Simulation summary

Formula; Case; Method; Remark; Result
aqueous cleavage of the Si-O bond of SiH(OH)2-OSiH3 (a cluster model of hydrogen silsesquioxane) by acid hydrolysis with H3O⁺; 1 M etchant, 3 more waters treated explicitly, associative channel; r²SCAN-D4/SMD//B3LYP-D4; "this method missed its lab check; probably too high, as the hydronium must stay beside the bond"; "Gibbs free energy of the reactant complex relative to the separated reactants at 25 °C 28.4 kJ/mol; Gibbs free energy difference ΔG at 25 °C of transition state 1 (Si-O formation accompanied by H transfer) with respect to the sum of the isolated reactants 78.9 kJ/mol; ΔG of the adduct intermediate with respect to the separate reactants at 25 °C 78.5 kJ/mol; Gibbs free energy of TS2 (Si–O bond cleavage with H transfer) relative to the separated reactants at 25 °C 76.6 kJ/mol; Gibbs free energy of the product complex relative to the separated reactants at 25 °C 41.5 kJ/mol"
aqueous B(OH)2-OB(OH)2 + H3PO4 reaction (B–O cleavage, B2O3 cluster model); 1 M etchant, 3 more waters treated explicitly, associative channel; LC-ωPBE-D3(BJ)/SMD//B3LYP-D4; this method missed its lab check; "Gibbs free energy of the reactant complex relative to the separated reactants at 25 °C 28.1 kJ/mol; G(TS1) − G(separated reactants) for B–O formation at 25 °C 44.4 kJ/mol; free energy of intermediate 1 (adduct) at 25 °C with respect to the separated reactants 38.1 kJ/mol; free energy of intermediate 2 (an adduct) with respect to the isolated reactants at 25 °C 44.6 kJ/mol; relative Gibbs energy of TS3 (B-O scission, 25 °C, separated reactants = 0) 49.2 kJ/mol; Gibbs free energy of the product complex relative to the separated reactants at 25 °C 18.9 kJ/mol"
aqueous-phase H2O2 oxidation of the Si(OH)2F-SiH3 cluster model of Si at its Si-Si bond; with 3 extra water molecules treated explicitly, 1 mol L⁻¹ etchant, oxidation via a multistep mechanism; PBE0-D3(BJ)/SMD//B3LYP-D4; this method missed its lab check; "Gibbs free energy of the reactant complex relative to the separated reactants at 25 °C 11.2 kJ/mol; ΔG of the adduct intermediate with respect to the separate reactants at 25 °C 49.9 kJ/mol; ΔG‡ of TS2 for Si–O formation with Si–Si cleavage, O–O cleavage and H transfer at 25 °C, measured from the separated reactants 66.4 kJ/mol; Gibbs free energy of the product complex relative to the separated reactants at 25 °C -517.5 kJ/mol"
aqueous cleavage of the Hf-O bond of Hf(OH)3-OY(OH)2(H2O) (a cluster model of doped or mixed HfO2) by OH⁻; 3 additional explicit water molecules, 1 M etchant, hydrolysis; LC-ωPBE-D3(BJ)/SMD//B3LYP-D4; "this method missed its lab check; includes the metal's uptake of water; the metal may hold too few waters; forms with a further bridge, which can be much lower, were left out"; "Gibbs free energy of the reactant complex relative to the separated reactants at 25 °C -116.9 kJ/mol; free energy barrier to Hf–O bond breaking measured from the isolated reactants at 25 °C -54.0 kJ/mol; Gibbs free energy of the product complex relative to the separated reactants at 25 °C -64.9 kJ/mol"
the aqueous cleavage of the Si-Si bond of SiH3-SiH3 (a cluster model of silicon) by NH2O⁻; 3 further explicit waters, etchant at 1 mol/L; r²SCAN-D4/SMD//B3LYP-D4; this method missed its lab check; "Gibbs free energy of the reactant complex relative to the separated reactants at 25 °C 20.2 kJ/mol; Gibbs free energy of the product complex relative to the separated reactants at 25 °C -66.0 kJ/mol"
the aqueous cleavage of the Ge-N bond of Ge(OH)3-NHGeH3 (a cluster model of germanium oxynitride) by H3PO4; 3 further explicit waters, etchant at 1 mol/L, associative path; ωB97M-V/SMD//B3LYP-D4; this method missed its lab check; "Gibbs free energy of the reactant complex relative to the separated reactants at 25 °C -2.4 kJ/mol; G(TS1) − G(separated reactants) for Ge–O formation at 25 °C 4.6 kJ/mol; ΔG of the adduct intermediate with respect to the separate reactants at 25 °C -29.7 kJ/mol; Gibbs energy at 25 °C of the second transition state, where the germanium–nitrogen bond breaks, referenced to infinitely separated reactants 14.8 kJ/mol; Gibbs free energy of the product complex relative to the separated reactants at 25 °C -35.2 kJ/mol"
aqueous cleavage of the Si-C bond of Si(OH)3-CH2OH (a cluster model of a low-k film, as made or after a plasma) by acid hydrolysis with H3O⁺; 3 extra explicit H2O, [etchant] = 1 M, dissociative mechanism; ωB97M-V/SMD//B3LYP-D4; "this method missed its lab check; probably too high, as the hydronium must stay beside the bond"; "Gibbs free energy of the reactant complex relative to the separated reactants at 25 °C 27.6 kJ/mol; Gibbs energy of the first transition state relative to the separated reactants (Si-C breaks and H transfer, 25 °C) 186.8 kJ/mol; free energy of the bond-cleaved intermediate (no replacement group bound) with respect to the isolated reactants at 25 °C 120.2 kJ/mol; Gibbs free energy of the product complex relative to the separated reactants at 25 °C -82.2 kJ/mol"
reaction in which H2O2 in water oxidizes the germanium–silicon bond of the SiGe model cluster Ge(GeH3)(SiH3)(OH)-SiH3; with 3 extra water molecules treated explicitly, 1 mol L⁻¹ etchant, oxidation via a multistep mechanism; PBE0-D3(BJ)/SMD//B3LYP-D4; this method missed its lab check; "Gibbs free energy of the reactant complex relative to the separated reactants at 25 °C 17.0 kJ/mol; first transition-state Gibbs energy referenced to infinitely separated reactants (silicon–oxygen bond formation and 2 hydrogen transfers, 25 °C) 78.5 kJ/mol; Gibbs free energy of the first intermediate (bond intact) relative to the separated reactants at 25 °C 51.0 kJ/mol; relative Gibbs free energy of intermediate 2 at 25 °C (bond broken and not replaced, separated reactants = 0) 54.6 kJ/mol; Gibbs energy of the third transition state relative to the separated reactants (Ge-O forms and O-O breaks, 25 °C) 78.9 kJ/mol; Gibbs free energy of the product complex relative to the separated reactants at 25 °C -408.6 kJ/mol"
aqueous cleavage of the Ge-Si bond of GeH-Si at a corner of a ten-atom cage cut from silicon and capped with H, as on a (111) face, with Si elsewhere (a cluster model of SiGe) by HF; 3 additional explicit water molecules, 1 M etchant, direct pathway without adduct formation; PBE0-D3(BJ)/SMD//B3LYP-D4; this method missed its lab check; "Gibbs free energy of the reactant complex relative to the separated reactants at 25 °C 27.0 kJ/mol; free-energy barrier from the separated reactants for Ge–F bond formation and Ge–Si bond cleavage with hydrogen transfer at 25 °C 186.2 kJ/mol; Gibbs free energy of the product complex relative to the separated reactants at 25 °C 60.1 kJ/mol"
aqueous cleavage of the Si-N bond of Si(OH)2-NH in the ring Si(OH)2NH(SiH2NH) (a cluster model of silicon nitride) by F⁻; 1 M etchant, 3 more waters treated explicitly, associative channel; ωB97M-V/C-PCM//B3LYP-D4; this method missed its lab check; "Gibbs free energy of the reactant complex relative to the separated reactants at 25 °C 18.2 kJ/mol; G(TS1) − G(separated reactants) for Si–F formation at 25 °C 36.3 kJ/mol; ΔG of the adduct intermediate with respect to the separate reactants at 25 °C 11.7 kJ/mol; free energy of the second transition state (Si–N bond breaking and 2 hydrogen transfers) with respect to the isolated reactants at 25 °C 11.5 kJ/mol; Gibbs free energy of the product complex relative to the separated reactants at 25 °C -71.3 kJ/mol"
hydrolysis of the Si–O bond in Si(OH)3-OZr(OH)3 (zirconium silicate cluster model) by water in aqueous solution; microsolvated by 3 additional waters, in pure water, associative channel; LC-ωPBE-D3(BJ)/SMD//B3LYP-D4; "this method missed its lab check; includes the metal's uptake of water; the metal may hold too few waters; forms with a further bridge, which can be much lower, were left out"; "Gibbs free energy of the reactant complex relative to the separated reactants at 25 °C -36.5 kJ/mol; Gibbs free energy difference ΔG at 25 °C of transition state 1 (Si-O formation accompanied by H transfer) with respect to the sum of the isolated reactants 38.0 kJ/mol; ΔG of the adduct intermediate with respect to the separate reactants at 25 °C 9.2 kJ/mol; Gibbs energy at 25 °C of the second transition state, where the silicon–oxygen bond breaks, referenced to infinitely separated reactants 26.8 kJ/mol; Gibbs free energy of the product complex relative to the separated reactants at 25 °C -10.2 kJ/mol"
the aqueous cleavage of the Si-Br bond of SiH(SiH3)2-Br (a cluster model of silicon after a halogen's etch) by F⁻; 3 further explicit waters, etchant at 1 mol/L, associative path; PBE0-D3(BJ)/SMD//B3LYP-D4; this method missed its lab check; "Gibbs free energy of the reactant complex relative to the separated reactants at 25 °C 37.0 kJ/mol; ΔG of the adduct intermediate with respect to the separate reactants at 25 °C -32.6 kJ/mol; Gibbs free energy of the product complex relative to the separated reactants at 25 °C -40.8 kJ/mol"
the aqueous cleavage of the Ge-O bond of GeCl2(OH)-OGeH3 (a cluster model of GeO2) by HF with H3O⁺; 3 further explicit waters, etchant at 1 mol/L, its parts already together, associative path; ωB97M-V/SMD//B3LYP-D4; this method missed its lab check; "Gibbs free energy of the reactant complex relative to the separated reactants at 25 °C 28.5 kJ/mol; Gibbs free energy difference ΔG at 25 °C of transition state 1 (Ge-F formation accompanied by H transfer) with respect to the sum of the isolated reactants 39.9 kJ/mol; free energy of intermediate 1 (adduct) at 25 °C with respect to the separated reactants 26.5 kJ/mol; free energy of intermediate 2 (an adduct) with respect to the isolated reactants at 25 °C 12.5 kJ/mol; Gibbs free energy of the product complex relative to the separated reactants at 25 °C 19.7 kJ/mol"
aqueous Al(OH)2(H2O)-SbH2 + HCl reaction (Al–Sb cleavage, AlSb cluster model); via initial addition of the incoming ligand to the metal, 1 M etchant as a preformed complex, 3 added explicit waters; PBE0-D3(BJ)/SMD//B3LYP-D4; "this method missed its lab check; includes the metal's uptake of water; the metal may hold too few waters"; "Gibbs free energy of the reactant complex relative to the separated reactants at 25 °C -21.2 kJ/mol; G(TS1) − G(separated reactants) for Al–Cl formation at 25 °C -7.8 kJ/mol; relative Gibbs energy of intermediate 1 (bond intact, new group other than H2O on the metal center, 25 °C, separated reactants = 0) -31.7 kJ/mol; Gibbs energy at 25 °C of the second transition state, where the aluminum–antimony bond breaks, referenced to infinitely separated reactants 7.3 kJ/mol; Gibbs energy of the second intermediate relative to the separated reactants (with the bond broken and a new group other than water on the metal, 25 °C) -11.1 kJ/mol; relative Gibbs energy of the third transition state (hydrogen transfer, 25 °C, separated reactants = 0) -10.6 kJ/mol"
rupture of the Si–O linkage of Si(OH)F2-OSiH3 (a molecular model of SiO2) on attack by HF together with H3PO4 in water; with 3 extra water molecules treated explicitly, 1 mol L⁻¹ preassembled etchant, via an associative pathway; ωB97M-V/C-PCM//B3LYP-D4; this method missed its lab check; "Gibbs free energy of the reactant complex relative to the separated reactants at 25 °C 21.1 kJ/mol; Gibbs free energy difference ΔG at 25 °C of transition state 1 (Si-F formation accompanied by H transfer) with respect to the sum of the isolated reactants 48.3 kJ/mol; free energy of intermediate 1 (adduct) at 25 °C with respect to the separated reactants 26.7 kJ/mol; free energy of intermediate 2 (an adduct) with respect to the isolated reactants at 25 °C 61.0 kJ/mol; Gibbs free energy of the product complex relative to the separated reactants at 25 °C 27.9 kJ/mol"
the aqueous cleavage of the Si-O bond of Si(OSiH3)2F-OSiH3 (a cluster model of SiO2) by H2SO4; 3 further explicit waters, etchant at 1 mol/L, its parts already together, associative path; ωB97M-V/C-PCM//B3LYP-D4; this method missed its lab check; "Gibbs free energy of the reactant complex relative to the separated reactants at 25 °C 31.1 kJ/mol; G(TS1) − G(separated reactants) for Si–O formation at 25 °C 62.2 kJ/mol; free energy of intermediate 1 (adduct) at 25 °C with respect to the separated reactants 51.5 kJ/mol; free energy of intermediate 2 (an adduct) with respect to the isolated reactants at 25 °C 77.8 kJ/mol; Gibbs free energy of the product complex relative to the separated reactants at 25 °C 41.2 kJ/mol"
aqueous cleavage of the Si-O bond of Si(CH3)3-OSi(OH)3 (a cluster model of a silylated oxide or low-k film) by NH2OH (by its O); 3 additional explicit water molecules, 1 M etchant, direct pathway without adduct formation; ωB97M-V/SMD//B3LYP-D4; this method missed its lab check; "Gibbs free energy of the reactant complex relative to the separated reactants at 25 °C 15.9 kJ/mol; Gibbs energy of the transition state relative to the separated reactants (Si-O forms and Si-O breaks, 25 °C) 117.4 kJ/mol; Gibbs free energy of the product complex relative to the separated reactants at 25 °C 37.9 kJ/mol"
aqueous cleavage of the Si-O bond of SiF-O at a corner of the cage Si4O6, whose other corners bear H (a cluster model of SiO2) by water; microsolvated by 3 additional waters, in pure water, associative channel; ωB97M-V/SMD//B3LYP-D4; this method missed its lab check; "Gibbs free energy of the reactant complex relative to the separated reactants at 25 °C 21.6 kJ/mol; G(TS1) − G(separated reactants) for Si–O formation at 25 °C 29.5 kJ/mol; free energy of intermediate 1 (adduct) at 25 °C with respect to the separated reactants 12.8 kJ/mol; Gibbs free energy of the second transition state (H transfer) relative to the separated reactants at 25 °C 24.5 kJ/mol; free energy of intermediate 2 (an adduct) with respect to the isolated reactants at 25 °C 20.8 kJ/mol; Gibbs free energy of the product complex relative to the separated reactants at 25 °C -63.9 kJ/mol"
HF2⁻ attack on a WO2(OH)-OWO2OH cluster representing WO3 with W–O bond rupture in aqueous medium; 3 additional explicit water molecules, 1 M etchant, pathway in which the metal first binds the incoming group; ωB97M-V/SMD//B3LYP-D4; "this method missed its lab check; includes the metal's uptake of water; the metal may hold too few waters; forms with a further bridge, which can be much lower, were left out"; "Gibbs free energy of the reactant complex relative to the separated reactants at 25 °C -43.5 kJ/mol; relative Gibbs energy of intermediate 1 (bond intact, new group other than H2O on the metal center, 25 °C, separated reactants = 0) -34.3 kJ/mol; G(TS2) − G(separated reactants) for the W–F bond-forming and H-transfer step at 25 °C -31.5 kJ/mol; ΔG(separated reactants → Int2) at 25 °C, with the bond still intact and a new ligand other than water on the metal -74.9 kJ/mol; Gibbs free energy of the product complex relative to the separated reactants at 25 °C -38.3 kJ/mol"
wet chemical oxidation of the Ge-Si bond in SiGe (cluster model GeH(SiH3)(OH)-SiH3) by HO2⁻ in water; with 3 extra water molecules treated explicitly, 1 mol L⁻¹ etchant, oxidation via a multistep mechanism; ωB97M-V/C-PCM//B3LYP-D4; this method missed its lab check; "Gibbs free energy of the reactant complex relative to the separated reactants at 25 °C 24.3 kJ/mol; free energy ΔG_int at 25 °C of the reaction intermediate prior to bond scission relative to the free reactants -4.6 kJ/mol; Gibbs energy of the second transition state relative to the separated reactants (Ge-O forms, Ge-Si breaks and O-O breaks, 25 °C) 22.3 kJ/mol; Gibbs free energy of the product complex relative to the separated reactants at 25 °C -456.9 kJ/mol"
Si–Cl bond cleavage in SiH3-Cl by OH⁻ in aqueous solution; 3 additional explicit water molecules, 1 M etchant, direct pathway without adduct formation; ωB97M-V/C-PCM//B3LYP-D4; this method missed its lab check; "Gibbs free energy of the reactant complex relative to the separated reactants at 25 °C 37.9 kJ/mol; Gibbs free energy of the product complex relative to the separated reactants at 25 °C -102.2 kJ/mol"
the aqueous oxidation of the Ge-Si bond of Ge(SiH3)(OH)2-SiH3 (a cluster model of SiGe) by HOCl; 3 further explicit waters, etchant at 1 mol/L, multistep oxidation; PBE0-D3(BJ)/SMD//B3LYP-D4; this method missed its lab check; "Gibbs free energy of the reactant complex relative to the separated reactants at 25 °C 9.4 kJ/mol; first transition-state Gibbs energy referenced to infinitely separated reactants (silicon–oxygen bond formation and 2 hydrogen transfers, 25 °C) 54.9 kJ/mol; Gibbs free energy of the first intermediate (bond intact) relative to the separated reactants at 25 °C 36.4 kJ/mol; Gibbs energy of the second intermediate relative to the separated reactants (with the bond whole, 25 °C) 30.3 kJ/mol; Gibbs energy of the third transition state relative to the separated reactants (Ge-O forms, Ge-Si breaks and O-Cl breaks, 25 °C) 57.0 kJ/mol; Gibbs free energy of the product complex relative to the separated reactants at 25 °C -369.0 kJ/mol"
NH3-aided attack of water that breaks the Ge–Ge bond of the Ge cluster model Ge(GeH3)(OH)2-GeH3 in the aqueous phase; 1 M etchant, 3 more waters treated explicitly, associative channel; ωB97M-V/SMD//B3LYP-D4; this method missed its lab check; "Gibbs free energy of the reactant complex relative to the separated reactants at 25 °C 18.5 kJ/mol; free energy of intermediate 1 (adduct) at 25 °C with respect to the separated reactants 55.9 kJ/mol; ΔG‡ of TS2 (Ge–Ge scission, 25 °C) measured from the separated reactants 93.0 kJ/mol; relative Gibbs energy ΔG of INT2 (bond cleaved, incoming group bound to the central atom, 25 °C, separated reactants as zero) 81.6 kJ/mol; relative Gibbs energy of the third transition state (hydrogen transfer, 25 °C, separated reactants = 0) 105.8 kJ/mol; Gibbs free energy of the product complex relative to the separated reactants at 25 °C 9.5 kJ/mol"
aqueous cleavage of the Ge-O bond of Ge(OH)3-OSiH3 (a cluster model of SiGe's oxide) by H2O2 (keeping its O-O bond); 1 M etchant, 3 more waters treated explicitly, associative channel; r²SCAN-D4/SMD//B3LYP-D4; this method missed its lab check; "Gibbs free energy of the reactant complex relative to the separated reactants at 25 °C 14.8 kJ/mol; Gibbs free energy difference ΔG at 25 °C of transition state 1 (Ge-O formation accompanied by H transfer) with respect to the sum of the isolated reactants 33.2 kJ/mol; ΔG of the adduct intermediate with respect to the separate reactants at 25 °C 29.3 kJ/mol; Gibbs free energy of TS2 (Ge–O bond cleavage with H transfer) relative to the separated reactants at 25 °C 53.9 kJ/mol; Gibbs free energy of the product complex relative to the separated reactants at 25 °C 29.7 kJ/mol"